Simulation summary

Crystal  Symmetry  Case  Method  Remark  Surface energy σ [J/m2]
Ca4Mg  P-421c  (001) surface, 15.4 Å film  LDA  doubtful: it includes the strain energy of another functional's geometry  0.6
CoPd3  P4/mmm  (110) surface, 7.6 Å film  PBEsol+SOC  doubtful: it includes the strain energy of another functional's geometry  2.0
HfRuGa  P-62m  (10-10)-oriented surface, 18.2 Å film  SevenNet-l3i5 (machine-learned potential)  -  1.5
ZnSnO3  Pnc2  (010) surface, 3.9 Å film  MACE-MPA-0+D3(BJ) (machine-learned potential)  -  1.4
InAl2As2Sb  I-4m2  (100) surface, 6.3 Å film  r²SCAN  -  0.7
Ag3CuAl3  I4mm  (110)-oriented surface, 8.4 Å film  MACE-MPA-0 (machine-learned potential)  -  0.9
NiAgCu2  R3m  (11-20)-oriented surface, 6.6 Å film  vdW-DF-cx  doubtful: it includes the strain energy of another functional's geometry  1.9
La2AgSn2  P4/mbm  (100)-oriented surface, 7.6 Å film  PET-OMat-S (machine-learned potential)  -  0.8
Mg4La2IrRh  Amm2  (010)-oriented surface, 6.2 Å film  HSE12s  doubtful: it includes the strain energy of another functional's geometry  1.0
Ag8Cu  R-3  (0001)-oriented surface, 20.8 Å film  HSE06  doubtful: it includes the strain energy of another functional's geometry  0.8
Ti7Sn4  R-3m  (10-11) surface, 4.8 Å film  GGA-PBEsol  -  1.7
Ti6MoCu  I4/mmm  (100) surface, 8.6 Å film  HSE06  doubtful: it includes the strain energy of another functional's geometry  1.8
RbSrCl2Br  P4/mbm  (100)-oriented surface, 3.8 Å film  HSE06  -  0.2
Sc5HfZn6  Cmmm  (010) surface, 7.0 Å film  r2SCAN+SOC  doubtful: it includes the strain energy of another functional's geometry  1.5
Ti2TaMn3  P4/mmm  (110)-oriented surface, 4.2 Å film  WC  doubtful: it includes the strain energy of another functional's geometry  3.0
LaPdP  P63/mmc  (11-20)-oriented surface, 4.2 Å film  r2SCAN+SOC  doubtful: it includes the strain energy of another functional's geometry  1.3
In2Ti2O7  C2/m  (110)-oriented surface, 15.6 Å film  WC  doubtful: it includes the strain energy of another functional's geometry  1.1
Sc2NbSi2  P4/mbm  (100)-oriented surface, 13.7 Å film  HSE06  doubtful: it includes the strain energy of another functional's geometry  2.3
AuSn4Sb  C2/c  (001)-oriented surface, 8.8 Å film  r²SCAN  doubtful: it includes the strain energy of another functional's geometry  0.4
KGeVCl6  P312  (11-20) surface, 6.5 Å film  HSE06  -  0.0
MnBiS2Br  C2/m  (100)-oriented surface, 18.7 Å film  LDA  not the ground state; doubtful: it includes the strain energy of another functional's geometry  0.6
NiSe  P42/mnm  (101) surface, 9.3 Å film  GGA-PBEsol  -  0.6
Mg3N2  P63/mmc  (10-10)-oriented surface, 6.0 Å film  HSE06  -  1.3
PtNi8  I4/mmm  (100)-oriented surface, 15.0 Å film  GGA-PBEsol  -  2.6
ordered Hg0.4Zn0.6Se0.8Te0.2  R3m  (010)-oriented surface, 8.4 Å film  HSE06  -  0.2
CoPTe  P21/c  (010)-oriented surface, 14.4 Å film  PET-OMat-S (machine-learned potential)  -  0.8
AuCoO2  R-3m  (11-20) surface, 10.0 Å film  GGA-PBEsol  doubtful  1.5
Sn2GeSe3  P3m1  (11-20) surface, 6.2 Å film  r²SCAN  -  0.3
InAsF6  R-3  (11-20)-oriented surface, 3.8 Å film  r²SCAN  -  0.1
Ti2NiZn5  I4/mmm  (100)-oriented surface, 9.6 Å film  LDA  doubtful: it includes the strain energy of another functional's geometry  1.9
CdGa4Bi4S  R3m  (010) surface, 4.4 Å film  r²SCAN  -  0.3
Zr2Pt2GaSb  I-42d  (110) surface, 8.8 Å film  revTPSS  doubtful: it includes the strain energy of another functional's geometry  1.9